Calculated properties

Crystal; Space group; Theory; Result; measured
thulium sulfide (Tm3S4); C2/m, monoclinic; r²SCAN; "ρ 6.45 g/cm3; signed distance to the hull of all other phases (positive above) 57 meV/atom; N(EF) 0.26 per eV per atom"; -
As1 Na1 Si1 Te1; Pca21, orthorhombic; r²SCAN; "ρ 3.82 g/cm3; signed distance to the hull of all other phases (positive above) 41 meV/atom; cohesive energy 3.21 eV per atom"; -
inverse trirutile Cr2WO6; -; r2SCAN+U; "ρ 6.81 g/cm3; signed distance to the hull of all other phases (positive above) -19 meV/atom"; density 6680 kg/m³
H2 N12 Ni3 Sc12; Immm, orthorhombic; r²SCAN; "ρ 4.72 g/cm3; signed distance to the hull of all other phases (positive above) 38 meV/atom; cohesive energy 6.06 eV per atom; N(EF) 0.09 per eV per atom"; -
Ta4N5; I4/m; r²SCAN; "ρ 13.12 g/cm3; signed distance to the hull of all other phases (positive above) 52 meV/atom; cohesive energy 7.47 eV per atom; N(EF) 0.16 per eV per atom"; -
sodium indium sulfide (NaInS2); R-3m, rhombohedral; r²SCAN; "ρ 4.01 g/cm3; signed distance to the hull of all other phases (positive above) -72 meV/atom; cohesive energy 3.45 eV per atom"; -
C1 Sc1 Si1 Tc2; Cmcm, orthorhombic; r²SCAN; "ρ 6.67 g/cm3; cohesive energy 6.30 eV per atom; N(EF) 0.581 per eV per atom"; -
Ga2 Ir2 Li2 Nb1 Ta1; R3m, rhombohedral; r2SCAN+rVV10; "ρ 11.85 g/cm3; signed distance to the hull of all other phases (positive above) -1 meV/atom; cohesive energy 5.60 eV per atom"; -
magnesium thorium vanadium oxide (MgThV2O8); Pc, monoclinic; r2SCAN+U; ρ 4.96 g/cm3; -
RhSn; P6/mmm; r²SCAN; "ρ 9.49 g/cm3; signed distance to the hull of all other phases (positive above) 18 meV/atom; cohesive energy 4.82 eV per atom; N(EF) 0.27 per eV per atom"; -
rubidium manganese indium oxide (Rb6MnInO6); P-1, triclinic; r2SCAN+U; "ρ 4.33 g/cm3; signed distance to the hull of all other phases (positive above) 7 meV/atom"; -
magnesium vanadium oxide (Mg4VO5); I4/mmm, tetragonal; r2SCAN+U; "ρ 3.99 g/cm3; signed distance to the hull of all other phases (positive above) 9 meV/atom"; -